Calculated properties

| Formula | Symmetry | System | Functional | d_min(F–Zr), q = +1 [Å] | F off-site displacement, q = +1 [Å] |
|---|---|---|---|---|---|
| monoclinic ZrO2 | P21/c | substitutional F impurity at the O site, substitutional on Wyckoff letter e (multiplicity 4), CN(Zr) = 3, CN(O) = 1, overall mean neighbour distance 2.21 Å | HSE06 | 2.17 | 0.07 |